| Formula | Space group | Case | Functional | Remark | Result |
|---|---|---|---|---|---|
| Sm2O2(CN2) | No. 164 | samarium interstitial | DD-RSH-CAM | further charges may be stable; 4f levels left out | transition level ε(−/0) measured from the VBM 4.86 eV; transition level ε(−/0) measured down from the CBM 1.24 eV; transition level ε(3−/−) measured from the VBM 5.35 eV; transition level ε(3−/−) measured down from the CBM 0.75 eV |
| monoclinic ZrO2 | P21/c | Sr on Zr's site next to Ta on Zr's site | HSE06 | the host may rearrange around Sr_Zr–Ta_Zr(+1) | transition level ε(−/+) measured from the VBM 1.06 eV; transition level ε(−/+) measured down from the CBM 4.14 eV |
| zinc-blende gallium monoarsenide | - | strontium at the gallium position | DD-RSH-CAM | - | transition level ε(0/+) measured from the VBM 0.26 eV; transition level ε(0/+) measured down from the CBM 1.27 eV; transition level ε(−/0) measured from the VBM 0.56 eV; transition level ε(−/0) measured down from the CBM 0.97 eV |
| InGeTe3 | No. 148 | interstitial hydrogen | r2SCAN+rVV10 with HSE06 band edges | - | transition level ε(−/+) measured from the VBM 0.89 eV; transition level ε(−/+) measured down from the CBM 0.26 eV |
| α-quartz silicon(IV) oxide | - | phosphorus at the silicon position paired with an oxygen vacancy | HSE06 | P_Si–v_O(+3) may not be converged; the host may rearrange around P_Si–v_O(+2) | transition level ε(2+/3+) measured from the VBM 0.98 eV; transition level ε(2+/3+) measured down from the CBM 6.81 eV |
| wolframite-type gallium orthotantalate | - | oxygen interstitial | r2SCAN with HSE06 band edges | - | transition level ε(+/2+) measured from the VBM 0.89 eV; transition level ε(+/2+) measured down from the CBM 4.26 eV; transition level ε(0/+) measured from the VBM 1.08 eV; transition level ε(0/+) measured down from the CBM 4.06 eV; transition level ε(2−/0) measured from the VBM 2.96 eV; transition level ε(2−/0) measured down from the CBM 2.19 eV |
| baddeleyite-type hafnium(IV) oxide | - | lanthanum at the hafnium position paired with lutetium at the hafnium position | HSE06 | the host may rearrange around La_Hf–Lu_Hf(+2); the host may rearrange around La_Hf–Lu_Hf(+1) | transition level ε(+/2+) measured from the VBM 0.21 eV; transition level ε(+/2+) measured down from the CBM 5.48 eV |
| CaGe2O5 | Pbam | Ge on Ca's site | r2SCAN with HSE06 band edges | - | transition level ε(0/2+) measured from the VBM 2.98 eV; transition level ε(0/2+) measured down from the CBM 1.90 eV |